DFT results

Calculations on Al grain-boundary diffusion in the Σ = 11 (113)[1-10] symmetric tilt GB of FCC Ir with r2SCAN (remark: this method missed its lab check) yield an energy change on segregation from the lowest-energy site in bulk Ir (negative if energetically favourable) of -0.21 eV.